Calculations on dissociative electron ionisation of isolated BBr2(SH) (products: BBr2, SH⁺, 2 e⁻) with B2GP-PLYP-D3(BJ)//ωB97X-D3(BJ) (remark: not checked against measurements) yield a thermodynamic threshold energy at 0 K of 14.69 eV.
Calculations on the reaction Ru(EtCp)2(g) + Al(CH3)3(g) → RuAl(s) + 2.12 cyclo[C(CHCH3)CHCHCHCH](g) + 7/10 H2(g) + 2.16 CH4(g) with r2SCAN+rVV10//rev-vdW-DF2 (remark: this method missed its lab check, putting depositions too far uphill) yield a reaction energy (electronic) of 0.38 eV, a reaction Gibbs energy at 200 °C with all gaseous species at partial pressures of 1 bar of -1.72 eV, a reaction Gibbs energy at 300 °C with all gaseous species at partial pressures of 1 bar of -2.11 eV and a reaction Gibbs energy at 400 °C with all gaseous species at partial pressures of 1 bar of -2.49 eV.
Calculations on a Si atom (in HI2Si; bonded to H and 2 I, and to O of the surface) of reacted SiH2I2 (split into HI2Si (on O) and H (on Si)) on dehydrated a-SiO2 surface carrying free OH groups (1.4 per nm²) alongside strained, exposed Si atoms (coverage 0.69 per nm²) with r2SCAN ΔSCF on r2SCAN+rVV10 geometries (remark: not checked against measurements; one small patch, and a learned potential made the glass; the surface is metastable, as it has a lower form; other products may be lower) yield a Si 2p3/2 core-electron binding energy shift (ΔCEBE) from Si attached to 2 H and 2 I in an isolated SiH2I2 molecule of -0.10 eV, an initial-state contribution to the Si 2p3/2 core-level shift relative to Si bonded to 2 H and 2 I in gas-phase SiH2I2 of 0.52 eV and a final-state contribution to the Si 2p3/2 core-level shift relative to Si bonded to 2 H and 2 I in gas-phase SiH2I2 of -0.62 eV.
Calculations on H2 adsorbed on AlN(0001), with NH2 on three in four of the top Al atoms and NH3 on the rest (coverage 1.00 per nm², intact) with rev-vdW-DF2//r2SCAN+rVV10 (remark: not checked against measurements; the slab has an unscreened polarization field) yield a binding energy to the surface (negative if bound) of -0.05 eV.
With TASK on r2SCAN geometries, we obtain for the antiphase domain boundary on (110) in InP (space group F-43m) (after sliding sideways from the ideal structure, repeated every 29 Å) (remark: not checked against measurements) a computed band-gap shrinkage of 0.541 eV, a ΔE_VBM (E_VBM minus that of the perfect crystal) of 0.503 eV and a conduction band offset relative to the perfect crystal (positive upward) of -0.038 eV.
Calculations on NH3* → NH2* + H* on Mo(110) precovered with 7.1 NH/nm² (1.12 nm² cell) with rev-vdW-DF2 (remark: this method missed its lab check on clean surfaces' barriers; the layer rearranges into a lower form than its reference; the layer has a lower arrangement that the search missed; counts from the reactant's rearranged layer; the search may have missed a lower arrangement of the layer) yield a transition-state energy relative to the adsorbed reactant of 0.63 eV.
Calculations on an O vacancy in amorphous In-Ga-Zn oxide (In:Ga:Zn = 2:1:1) (171-atom sample no. 1) with r2SCAN + transition-state theory (remark: a learned potential made the glass; not checked against measurements; corrected for the glass's own relaxation) yield a log10 of the defect diffusivity in cm²/s, charge +2, 100 °C of -20.7, a log10 of the defect diffusivity in cm²/s, charge +2, 200 °C of -16.6, a log10 of the defect diffusivity in cm²/s, charge +2, 300 °C of -13.8 and a log10 of the defect diffusivity in cm²/s, charge +2, 400 °C of -11.9.
Calculations on C2H6 adsorbed on the amorphous HfO2 surface carrying 6.7 OH per square nanometre (coverage 0.84 per nm², intact) with r2SCAN+rVV10 (remark: not checked against measurements; one small patch, and a learned potential made the glass) yield a binding energy to the surface (negative if bound) of -0.46 eV.
With RPBE//rev-vdW-DF2, we obtain for the B-transfer step from adsorbed BBB to the Ir(111) surface, BBB* → B2* + B* (remark: not checked against measurements) a ΔE_rxn (species adsorbed separately) of -0.06 eV.
Calculations on a Si dangling bond bonded to two C atoms and one N atom near the interface between nitrided SiO2 and 4H-SiC(11-20) (0.6 Å into the 4H-SiC from interface 2, total charge 0, reaction: Si• + NH3 → Si-NH2 + H) with r²SCAN (remark: one path at one site in one model; the bonds that change differ from those named; not checked against measurements) yield a forward reaction barrier of 1.71 eV, an ETS − EFS of 0.56 eV and a total-energy change from initial to final state of 1.15 eV.
Calculations on an O atom (bonded to 3 Ga and 1 Zn; to 2 Ga and 1 Zn without the defect; 3.06 Å from the defect) at an O vacancy holding one H (charge -1; as H on metal; the missing O was bonded to 2 Ga and 2 Zn; nearest metals Ga at 1.1 Å, Ga at 1.7 Å, Zn at 2.5 Å, Ga at 3.2 Å and Zn at 3.4 Å) in amorphous gallium zinc oxide with an atomic Ga:Zn ratio of 2:1 with HSE06 on r2SCAN geometries (remark: such values missed their lab check; a learned potential made the glass; metals trap two of the electrons, and in HSE06 such forms are almost never as stable as charge +1; includes a lasting rearrangement of the glass) yield a C_Q(¹⁷O) of -2.61 MHz.
Calculations on RuCl2(CO)2* dissociation to RuCl(CO)2* + Cl* over the Ru/Si-terminated CsCl-type RuSi(110) slab with rev-vdW-DF2 (remark: this method missed its lab check; the saddle has no imaginary mode on a rigid slab) yield a transition-state energy relative to the adsorbed reactant of 0.73 eV.